- ScTi3N4 (space group R-3m): r2SCAN+D3(BJ)-ATM formation energy -2.07 eV atom⁻¹
- KRbAgAlF6 (space group F-43m): LDA formation energy -2.96 eV atom⁻¹
- ordered In0.5Ga0.5S (space group R3m), 2D sheet, 1 layer: LDA (remark: doubtful: it includes the strain energy of another functional's geometry) formation energy -0.63 eV atom⁻¹
- WVO4 (space group P21): PBEsol formation energy -2.26 eV atom⁻¹
- FeB-type LaSi: r2SCAN (remark: doubtful: it includes the strain energy of another functional's geometry) formation energy -0.80 eV atom⁻¹; vs experiment: formation enthalpy -130 kJ/mol, or -0.65 eV/atom (298 K)
- LuInO3 (space group C2/m): PBE formation energy -2.56 eV atom⁻¹
- ordered Sn0.5Si0.5O2 (space group C2): PBEsol+D3 (remark: doubtful: it relaxed to a cell whose proportions differ from the given one's by over 8%) formation energy -1.96 eV atom⁻¹
- Li3GaAl2O6 (space group C2/m): SevenNet-0 (machine-learned potential) formation energy -2.50 eV atom⁻¹